First-principles data

| Compound | Symmetry | System | Functional | Remark | Result |
|---|---|---|---|---|---|
| hexagonal La2O3 | P-3m1 | Al on La's site next to a vacancy of La, charge -3 | r2SCAN | - | Bader charge of O (one atom 4.3 Å from the defect's centre) -1.40 e; Bader charge of O (one atom 4.4 Å from the defect's centre) -1.40 e; Bader charge of O (one atom 4.6 Å from the defect's centre) -1.42 e; Bader charge of O (one atom 4.8 Å from the defect's centre) -1.37 e; Bader charge of O (one atom 5.2 Å from the defect's centre) -1.41 e; Bader charge of La (one atom 5.9 Å from the defect's centre) 2.06 e |
| hydroxylated monoclinic HfO<sub>2</sub> (-111) facet with 2.3 terminal OH and 2.3 μ-OH groups per nm² | - | surface O atom (bonded to H and Hf, and to Hf of the adsorbate; donating an H bond to N; 0.1 Å above the adsorbate-free surface's top heavy atom) beside intact adsorbed Hf(NEt2)4, coverage 0.57 × 10¹⁴ cm⁻² | r2SCAN on r2SCAN+rVV10 geometries | at best metastable, as a reacted form is lower | Bader charge of O (ground state) -1.34 e; Bader charge of O (with the core hole, counting its charge) -0.85 e |